DFT results

Crystal  Symmetry  Case  Theory  Remark  Result
Sn₆SiC₅  Cm  at 6 gigapascals  r2SCAN+D3(BJ)  -  density of states within about 0.4 eV of the Fermi energy 0.238 states/eV per atom
HfWN₂  P3̄m1  -  rev-vdW-DF2  -  density of states within about 0.4 eV of the Fermi energy 0.270 states/eV per atom; ΔE relative to the C2/m configuration 47.54 meV atom⁻¹
Ir₅CoAl₆  Cmmm  uniaxial ε_[100] = +2%, ε⊥ = 0  PBE  -  density of states within about 0.4 eV of the Fermi energy 0.257 states/eV per atom; spin polarization ratio near the Fermi energy 24.79 %; largest single-site spin moment (m_max) 0.701 μ_B; strain-induced change in total energy 5.909 meV atom⁻¹; uniaxial stress σ (positive in tension) 6.965 GPa
Ru₂Co₃Si₁₀  I4/mmm  -  WC  -  density of states within about 0.4 eV of the Fermi energy 0.400 states/eV per atom
Sc₃Co₂Ge₃  Cmcm  biaxially strained by -1% in the (001) plane  PBEsol  -  density of states within about 0.4 eV of the Fermi energy 0.651 states/eV per atom; strain-induced change in total energy 2.390 meV atom⁻¹; direction-averaged in-plane stress σip (positive for tension) -2.225 GPa
Ga2B4N5As  Cm  -  rVV10  doubtful  density of states within about 0.4 eV of the Fermi energy 0.115 states/eV per atom
MoAl₅  P6₃22  [0001] axis strained uniaxially by +2%  vdW-DF-C09  -  density of states within about 0.4 eV of the Fermi energy 0.206 states/eV per atom
HfWVC₃  P3̄m1  ordering with P3̄m1 symmetry, 33% of pairs unlike  RPBE  -  density of states within about 0.4 eV of the Fermi energy 0.469 states/eV per atom
ordered Mg₀.₅Cd₀.₅C₆  P6/mmm  at 5 gigapascals  PBEsol  doubtful  density of states within about 0.4 eV of the Fermi energy 0.141 states/eV per atom
AlB₅N₄P₂  Amm2  -  GFN1-xTB (tight binding)  -  density of states within about 0.4 eV of the Fermi energy 0.211 states/eV per atom
AlB5As6  Amm2  -  PBE+D3(BJ)  doubtful  density of states within about 0.4 eV of the Fermi energy 0.071 states/eV per atom
MgCo₆Ge₆  P6/mmm  +3% equibiaxial strain in (0001), other strain components zero  PBEsol  -  density of states within about 0.4 eV of the Fermi energy 0.606 states/eV per atom; direction-averaged in-plane stress σip (positive for tension) 10.38 GPa
Zn₂Cd₃Sn₃O₈  P4mm  at 4 gigapascals  vdW-DF-cx  -  density of states within about 0.4 eV of the Fermi energy 0.215 states/eV per atom
CuO (copper(II) oxide)  P6₃/mmc  -  PBEsol+D3(BJ)  doubtful  density of states within about 0.4 eV of the Fermi energy 0.940 states/eV per atom
HfNb5CN5  P3m1  at 8 GPa  PW91  -  density of states within about 0.4 eV of the Fermi energy 0.400 states/eV per atom
SrHfRu₂Ge₂  Pmn2₁  [010] axis strained uniaxially by +2%  PBEsol  -  density of states within about 0.4 eV of the Fermi energy 0.606 states/eV per atom